DFT results

| crystal | symmetry | system | theory | E_f [eV per atom] | experiment |
|---|---|---|---|---|---|
| rhombohedral Fe3TiO6 | R3 | - | DFT (r2SCAN) | -2.1 | - |
| cubic Si3As4S12 | P23 | - | DFT (r2SCAN) | 0.1 | - |
| cubic MnAcO3 | Pm-3m | - | DFT (r2SCAN) | -3.0 | - |
| monoclinic SrNp2O6 | C2/c | - | DFT (r2SCAN) | -3.4 | - |
| hexagonal BaTaS3 | P6_3/mmc | - | DFT (r2SCAN) | -1.8 | - |
| tetragonal BaFeO3 | I4/mcm | - | r²SCAN+U | -2.2 | - |
| K3LiPd2O6 | C2/m | no spin | DFT (PBE) | -1.0 | - |
| tetragonal RhOCl2 | P4_2/mcm | - | r²SCAN+rVV10 | -0.7 | - |
| Zr2SiN3Cl3 | P31m | - | r²SCAN+rVV10 | -1.6 | - |
| monoclinic chromium(IV) oxide | C2/m | - | r²SCAN+U | -2.0 | CrO2 (P42/mnm): formation enthalpy -598 kJ/mol (298 K) |
| tetragonal MnAuGe | P4/nmm | - | DFT (r2SCAN) | 0.0 | - |
| NaAlSiO4 | I-4 | - | DFT (r2SCAN) | -3.0 | NaAlSiO4 (carnegieite): formation enthalpy -2104.3 kJ/mol, or -3.1157 eV/atom (298 K) |